Computed values

CuAg3Sn2S4Se2 in P1
functional: r2SCAN
ρ: 5.187 g/cc
average nearest-neighbor distance: 2.410 Å
lattice constant a: 6.778 Å
length of lattice vector b: 7.004 Å
c-axis length: 7.070 Å
mean nearest-neighbour (NN) distance of silver for a coordination number of 4: 2.586 Å

CoNiIr2 in P4/mmm, tetragonal
functional: r2SCAN
ρ: 16.32 g/cc
average nearest-neighbor distance: 2.601 Å
mean nearest-neighbour (NN) distance of iridium for a coordination number of 12: 2.625 Å
mean nearest-neighbour (NN) distance of nickel for a coordination number of 12: 2.625 Å

BaPbVO4 in Cmcm, orthorhombic
functional: r2SCAN
ρ: 7.650 g/cc
average nearest-neighbor distance: 2.166 Å
lattice constant a: 5.459 Å
length of lattice vector b: 13.32 Å
c-axis length: 5.488 Å
mean nearest-neighbour (NN) distance of barium for a coordination number of 9: 2.753 Å

Zr4Mo4Si3Ge in Pm, monoclinic
functional: r2SCAN
ρ: 7.368 g/cc
average nearest-neighbor distance: 2.609 Å
lattice constant a: 6.999 Å
length of lattice vector b: 3.534 Å
c-axis length: 8.251 Å
β angle of the conventional unit cell: 90.22 degrees

Au3InBiSb in Amm2
functional: r2SCAN
ρ: 11.95 g/cc
average nearest-neighbor distance: 2.829 Å
lattice constant a: 5.587 Å
length of lattice vector b: 13.44 Å
c-axis length: 7.675 Å
mean nearest-neighbour (NN) distance of bismuth for a coordination number of 6: 2.979 Å

Mo3As2P in R32, rhombohedral
functional: r2SCAN
ρ: 8.320 g/cc
average nearest-neighbor distance: 2.504 Å
lattice constant a: 5.742 Å
c-axis length: 9.829 Å
mean nearest-neighbour (NN) distance of phosphorus for a coordination number of 6: 2.495 Å
mean nearest-neighbour (NN) distance of arsenic for a coordination number of 6: 2.533 Å

Cs8K2Cu2O4TeS in I4/mmm, tetragonal
functional: HSE06
ρ: 3.913 g/cc
average nearest-neighbor distance: 2.650 Å
lattice constant a: 8.462 Å
c-axis length: 17.68 Å
mean nearest-neighbour (NN) distance of tellurium for a coordination number of 12: 3.993 Å
mean nearest-neighbour (NN) distance of sulfur for a coordination number of 12: 3.860 Å

Pb3ZnSSe3 in Amm2, orthorhombic
functional: PBEsol
ρ: 7.417 g/cc
average nearest-neighbor distance: 2.644 Å
lattice constant a: 4.204 Å
length of lattice vector b: 11.41 Å
c-axis length: 8.926 Å
nearest-neighbor distance averaged over Se atoms: 2.542 Å

Ni10SnSiSe4 in Cmmm, orthorhombic
functional: r²SCAN+rVV10
ρ: 7.449 g/cc
average nearest-neighbor distance: 2.368 Å
lattice constant a: 5.123 Å
length of lattice vector b: 17.83 Å
c-axis length: 5.123 Å
mean nearest-neighbour (NN) distance of tin for a coordination number of 12: 2.561 Å

SrCa3Cu2Sb2 in P-4m2
functional: r2SCAN
ρ: 4.492 g/cc
average nearest-neighbor distance: 3.228 Å
lattice constant a: 5.341 Å
c-axis length: 7.496 Å
mean nearest-neighbour (NN) distance of strontium for a coordination number of 8: 3.326 Å
mean nearest-neighbour (NN) distance of calcium for a coordination number of 8: 3.243 Å

Ni5PdC2 in C2, monoclinic
functional: r2SCAN
ρ: 8.605 g/cc
average nearest-neighbor distance: 1.888 Å
lattice constant a: 8.219 Å
length of lattice vector b: 4.563 Å
c-axis length: 5.055 Å
β angle of the conventional unit cell: 120.3 degrees

HfNbRh6 in P4/mmm, tetragonal
functional: r2SCAN
ρ: 12.54 g/cc
average nearest-neighbor distance: 2.729 Å
mean nearest-neighbour (NN) distance of niobium for a coordination number of 12: 2.737 Å
mean nearest-neighbour (NN) distance of hafnium for a coordination number of 12: 2.764 Å